With r²SCAN, we obtain for KDyS₂ (space group R3̄m) (remark: 4f moments left out) a net magnetization of 0.00 μB/atom.
With r²SCAN+rVV10, we obtain for Sn₃W₄S₁₁ (space group P3̄) a net magnetization of 0.00 μB/atom.
Calculations on Ga5Al3As8 (space group P-4) with HSEsol yield a net magnetization of 0.00 μB/atom.
With r²SCAN+rVV10, we obtain for PbPtSe (space group Pca2₁) a net magnetization of 0.00 μB/atom.
Calculations on C40 titanium disilicide with r²SCAN yield a net magnetization of 0.00 μB/atom.
Calculations on CuSi₂N₃ (space group Cmc2₁) with r²SCAN yield a net magnetization of 0.00 μB/atom.
Calculations on barium tantalum oxynitride (space group Pmc2₁) with r²SCANh yield a net magnetization of 0.00 μB/atom.
With r²SCAN, we obtain for Ta₂Ni₄Pt (space group C2/m) a net magnetization of 0.00 μB/atom.
With r²SCAN, we obtain for MgGe (space group Pnma) a net magnetization of 0.00 μB/atom.
With r²SCAN, we obtain for ZnBe₇O₈ (space group Cmc2₁) a net magnetization of 0.00 μB/atom.
With r²SCAN, we obtain for Tl₂MgNiAl₁₀F₃₆ (space group P1̄) (remark: the magnetic order is undecided) a net magnetization of 0.04 μB/atom.
With r²SCAN+rVV10, we obtain for KSnAsTe (space group P4/mbm) a net magnetization of 0.00 μB/atom.
With r²SCAN, we obtain for LiAlW₄Si₇N₁₆ (space group R3̄m) a net magnetization of 0.00 μB/atom.
With r²SCAN+U, we obtain for Cr₅O₁₂ (space group P2₁3) a net magnetization of 0.00 μB/atom.
Calculations on WOs₂Al₃Ge₂ (space group P4/mmm) with r²SCAN yield a net magnetization of 0.00 μB/atom.
With r²SCANh, we obtain for Zn3Te2S (space group Cc) a net magnetization of 0.00 μB/atom.